First-principles data

Fe4CoNi in Pm by PET-OMat-S (machine-learned potential) → bulk modulus K 171 GPa
Hf2CGe in Imm2 by MACE-MPA-0 (machine-learned potential) → bulk modulus K 89 GPa